DFT results

formula  symmetry  method  result
Y2Cu3AlGe4  P-4m2  DFT (r2SCAN)  per-atom electron population of the occupied Y(4d) states 2.2; Y 4d-band center vs. EF (occupied states) -3.18 eV; per-atom electron population of the occupied Cu(3d) states 9.7; Cu 3d-band center vs. EF (occupied states) -4.03 eV; per-atom electron population of the occupied Al(3p) states 2.1; Al 3p-band center vs. EF (occupied states) -5.30 eV
CoLi₂Fr₂O₄  P1̄, #2  r2SCAN+U  per-atom electron population of the occupied Co(3d) states 6.7; barycentre of the filled part of the Co 3d band referenced to the valence band edge Ev -4.79 eV; per-atom electron population of the occupied O(2p) states 5.2; barycentre of the filled part of the O 2p band referenced to the valence band edge Ev -1.69 eV
Zn2Co3O8  P63mc  r2SCAN+U  per-atom electron population of the occupied Zn(3d) states 9.9; barycentre of the filled part of the Zn 3d band referenced to the valence band edge Ev -4.39 eV; per-atom electron population of the occupied Co(3d) states 6.9; barycentre of the filled part of the Co 3d band referenced to the valence band edge Ev -3.23 eV; per-atom electron population of the occupied O(2p) states 5.0; barycentre of the filled part of the O 2p band referenced to the valence band edge Ev -3.18 eV
Dy₂LaCs₃Se₆  C2/m, #12  r2SCAN+rVV10  per-atom electron population of the occupied Cs(5p) states 6.0; barycentre of the filled part of the Cs 5p band referenced to the valence band edge Ev -8.15 eV; per-atom electron population of the occupied La(5d) states 1.7; per-atom electron population of the occupied La(4f) states 0.2; barycentre of the filled part of the La 4f band referenced to the valence band edge Ev -0.77 eV; per-atom electron population of the occupied Dy(5d) states 1.8